BaLa2MnS5 (I4/mcm), spins alternating (101) planes by SOGGA (remark: doubtful: it includes the strain energy of another functional's geometry) => energy relative to the FM-initialized state -63.79 meV per Mn atom
MnBr3 (R-3), no spin by rev-vdW-DF2 => energy relative to the FM-initialized state 1028 meV per Mn atom
Na<sub>2</sub>MnF<sub>6</sub> (P-31m, No. 162), spins alternating (11-20) planes by LDA (remark: doubtful: it includes the strain energy of another functional's geometry) => energy relative to the FM-initialized state 0.24 meV per Mn atom
Sr<sub>2</sub>Mn<sub>3</sub>Bi<sub>2</sub>O<sub>2</sub> (I4/mmm, No. 139), spins alternating (100) planes by SOGGA11 (remark: doubtful: it includes the strain energy of another functional's geometry) => energy relative to the FM-initialized state -268.8 meV per Mn atom